r2SCAN gives yttrium orthoaluminate (YAlO3) (R-3c) a static ε_r of 43.3. Measurements on YAlO3 (phase not stated) find a static permittivity of 16 (77 K, at 10 GHz). PBEsol gives orthorhombic perovskite GaYO3 a static ε_r of 19.9. LDA gives LiF (F-43m) a static ε_r of 4.1. Experiment gives LiF (cubic, Fm-3m) a static permittivity of 9. PBEsol predicts that titanium orthosilicate (TiSiO4) (F-43m) (under 1.5 GPa) has a static ε_r of 4.8. In the lab, Ti0.5Si0.5O2 (alloy) shows a static permittivity of 23 (sol-gel film calcined at 600 C, 0.5 kHz to 13 MHz, approximate). PBE predicts that Ca3AsSb (Pmm2) (-1% biaxial strain in the (001) plane) (remark: doubtful) has a static ε_r of 11.2. r2SCAN+D3(BJ) predicts that KO3Br (R3m) (ε_[1-100] = +2.4%, uniaxial) has a static ε_r of 6.6. When unstrained KO3Br (R3m) is measured, the static permittivity is 7.3 (298 K, at 2 MHz). r2SCAN gives InGaAl2Sb4 (P-4m2) (remark: doubtful) a static ε_r of 14.0. PBE+D3(BJ) gives cubic gallium nitride a static ε_r of 10.8. When it is measured, the static permittivity is 9.3 (zincblende). r2SCAN gives CdZn3S2Se2 (R3m) (-1.2% biaxial strain in the (11-20) plane) a static ε_r of 9.1. LDA predicts that InAl5Sb6 (P31m) (under biaxial strain of +2% in the (0001) plane, other dimensions fixed) (remark: doubtful) has a static ε_r of 14.3. PBE predicts that SnGe2Si3N8 (Pm) (under biaxial strain of +2.4% in the (010) plane, other dimensions fixed) has a static ε_r of 10.4. r2SCAN+D3(BJ)-ATM gives ordered Mg0.5Zn0.5O (R3m) (-1.2% (0001) biaxial strain) a static ε_r of 6.8.